{"compound": "Ti3WMo2B4", "space_group": "Amm2", "method": "r2SCAN", "net magnetic moment [μB/atom]": 0.00}
{"compound": "MoN2", "space_group": "P-6m2", "method": "HSE06", "calculated least direct gap [eV]": 1.76, "calculated band gap with spin-orbit coupling [eV]": 1.17}
{"compound": "RbNi2S2", "space_group": "I4/mmm", "method": "r2SCAN", "formation energy [eV/atom]": -0.73}
{"compound": "(001) Ho2Ni2Al surface", "space_group": "Immm", "method": "RPBE", "adsorption energy of NH by RPBE [eV]": -0.69, "adsorption energy of NH2 by RPBE [eV]": -1.30, "adsorption energy of NH less that of NH2 by RPBE [eV]": 0.60}
{"compound": "BaLaAgTe3", "space_group": "Pnma", "method": "r2SCAN+rVV10", "formation energy [eV/atom]": -1.56}
{"compound": "(10-1) Ni4ScSb3O12 surface", "space_group": "P1", "method": "r2SCAN+U+rVV10", "surface energy [J/m2]": 1.32}
{"compound": "Pt3Te2", "space_group": "P-3m1", "method": "r2SCAN", "net magnetic moment [μB/atom]": 0.00}
{"compound": "Al4Ge2O8(OH)F3", "space_group": "Pc", "system": "gap: HSE06, wavelength: 589, thickness: 500", "method": "r2SCAN with independent particles and HSE06's gap, where absorption reaches 1 per μm", "remark": "0.32 eV above the gap", "photon energy at which absorption reaches 1 per μm [eV]": 6.61}